Computed values

With r2SCAN+U fit to orders, mean field, we obtain for triclinic CoCrF$_{6}$ [P$\bar{1}$] (transition: Curie) a MFA Curie temperature from a fit to different magnetic orderings of 282 K.
With r2SCAN+U fit to orders, mean field, we obtain for monoclinic Cs$_{2}$CrO$_{3}$ [C2/c] (transition: Curie) a MFA Curie temperature from a fit to different magnetic orderings of 123 K.
Calculations on cubic Mn$_{3}$CrO$_{6}$ [Ia$\bar{3}$] (transition: Curie) with r2SCAN+U fit to orders yield a MFA Curie temperature from a fit to different magnetic orderings of 207 K, a Curie-Weiss temperature from energy mapping of 168 K, a magnon band width W$_{mag}$ (fit to spin configurations) of 70 meV and a spin wave stiffness coefficient from exchange constants fitted to spin configurations of 17 meV Å².
With r2SCAN+U fit to orders, mean field, we obtain for trigonal RbCrF$_{3}$ [P3$_{1}$21] (transition: Curie) a MFA Curie temperature from a fit to different magnetic orderings of 135 K.
Calculations on tetragonal MgFeO$_{2}$ [I4$_{1}$/a] (transition: Curie) with r2SCAN+U fit to orders yield a MFA Curie temperature from a fit to different magnetic orderings of 99 K, a Curie-Weiss temperature from energy mapping of 99 K and a magnon band width W$_{mag}$ (fit to spin configurations) of 35 meV.
Calculations on LiCr5Se8 [C2/m] with r2SCAN fit to orders, mean field yield a MFA Curie temperature from a fit to different magnetic orderings of 364 K.
With r2SCAN+U+rVV10 fit to orders, mean field, we obtain for alpha-vanadyl sulfate [P4/n] a MFA Curie temperature from a fit to different magnetic orderings of 8 K.
Calculations on monoclinic NiMnO(PO$_{4}$) [C2/c] (transition: Curie) with r2SCAN+U fit to orders, mean field yield a MFA Curie temperature from a fit to different magnetic orderings of 143 K.
With r2SCAN+U+rVV10 fit to orders, mean field, we obtain for cubic KNiCrF$_{6}$ [F$\bar{4}$3m] a MFA Curie temperature from a fit to different magnetic orderings of 145 K.
Calculations on orthorhombic Rb$_{2}$CrBrCl$_{3}$ [Aea2] with r2SCAN+U+rVV10 fit to orders, mean field yield a MFA Curie temperature from a fit to different magnetic orderings of 335 K.
Calculations on cubic NaMnCrBr$_{6}$ [F$\bar{4}$3m] (transition: Curie) with r2SCAN+U fit to orders, mean field yield a MFA Curie temperature from a fit to different magnetic orderings of 376 K.
Calculations on rhombohedral LuCrSe$_{3}$ [R3c] (transition: Curie) with r2SCAN+rVV10 fit to orders, mean field yield a MFA Curie temperature from a fit to different magnetic orderings of 123 K.
With r2SCAN+U fit to orders, we obtain for tetragonal Li$_{2}$Mn$_{3}$O$_{2}$F$_{4}$ [P$\bar{4}$m2] (transition: Curie) a MFA Curie temperature from a fit to different magnetic orderings of 311 K, a Curie-Weiss temperature from energy mapping of -713 K and a magnon band width W$_{mag}$ (fit to spin configurations) of 49 meV.
With r2SCAN+U+rVV10 fit to orders, mean field, we obtain for orthorhombic V$_{2}$O$_{3}$F [Imma] a MFA Curie temperature from a fit to different magnetic orderings of 283 K.
Calculations on Mn2TiO6 [P1] (transition: Curie) with r2SCAN+rVV10 fit to orders, mean field yield a MFA Curie temperature from a fit to different magnetic orderings of 115 K.
Calculations on orthorhombic NbVO$_{4}$ [P2$_{1}$2$_{1}$2$_{1}$] (transition: Curie) with r2SCAN+rVV10 fit to orders yield a MFA Curie temperature from a fit to different magnetic orderings of 290 K, a Curie-Weiss temperature from energy mapping of 290 K, a magnon band width W$_{mag}$ (fit to spin configurations) of 135 meV and a spin wave stiffness coefficient from exchange constants fitted to spin configurations of 203 meV Å².
Calculations on orthorhombic VO$_{2}$ (vanadium dioxide) [Pca2$_{1}$] (transition: Curie) with r2SCAN+U fit to orders yield a MFA Curie temperature from a fit to different magnetic orderings of 322 K, a Curie-Weiss temperature from energy mapping of 322 K, a magnon band width W$_{mag}$ (fit to spin configurations) of 276 meV and a spin wave stiffness coefficient from exchange constants fitted to spin configurations of 331 meV Å². Measurements on VO2 (rutile, P42/mnm) find a Curie-Weiss temperature of -720 K (magnetic susceptibility).
Calculations on rhombohedral KCrF$_{6}$ [R$\bar{3}$] with r2SCAN+U fit to orders, mean field yield a MFA Curie temperature from a fit to different magnetic orderings of 2 K.
Calculations on hexagonal Ni$_{3}$Fe$_{2}$TeO$_{9}$ [P6$_{3}$cm] (transition: Curie) with r2SCAN fit to orders yield a MFA Curie temperature from a fit to different magnetic orderings of 387 K, a Curie-Weiss temperature from energy mapping of -330 K, a magnon band width W$_{mag}$ (fit to spin configurations) of 106 meV and a spin wave stiffness coefficient from exchange constants fitted to spin configurations of 366 meV Å².
Calculations on Cr2TaO6 [Pna21] with r2SCAN+U+rVV10 fit to orders, mean field yield a MFA Curie temperature from a fit to different magnetic orderings of 707 K.
Calculations on monoclinic Mn$_{2}$O$_{3}$ (manganese(III) oxide) [Cc] (transition: Curie) with r2SCAN+U fit to orders, mean field yield a MFA Curie temperature from a fit to different magnetic orderings of 240 K.
With r2SCAN+U fit to orders, mean field, we obtain for triclinic MgVF$_{6}$ [P$\bar{1}$] a MFA Curie temperature from a fit to different magnetic orderings of 3 K.
With r2SCAN+U fit to orders, we obtain for spinel MnFe2O4 [Fd-3m] (transition: Curie) a MFA Curie temperature from a fit to different magnetic orderings of 716 K, a Curie-Weiss temperature from energy mapping of -810 K, a magnon band width W$_{mag}$ (fit to spin configurations) of 101 meV and a spin wave stiffness coefficient from exchange constants fitted to spin configurations of 363 meV Å². Experimentally, MnFe2O4 (Fd-3m) has a Curie-Weiss temperature of 580 K (spinel, polycrystal, magnetic susceptibility).
Calculations on orthorhombic Cr$_{2}$TiNbO$_{8}$ [Imm2] (transition: Curie) with PBE+U fit to orders, mean field yield a MFA Curie temperature from a fit to different magnetic orderings of 416 K.